DFT-PBE predicts that In6SbAs2P3 [P31m] (biaxial ε∥ = +2%, (0001) plane) has a strain perpendicular to the (0001) plane of -0.977 %.